Crystal; Symmetry; System; Functional; Result
Ni2In-type strontium fluoride; -; -; PBEsol; median energy of the optical transitions 13.06 eV
cobalt(III) chloride; No. 162; -; r²SCAN+rVV10; "median energy of the optical transitions 4.075 eV; energy relative to the C2/m structure 5.27 meV/atom"
ST12 germanium; -; -; mBJ; median energy of the optical transitions 2.559 eV
thortveitite-type scandium pyrogermanate; No. 12; at 12 GPa; r²SCAN; median energy of the optical transitions 9.803 eV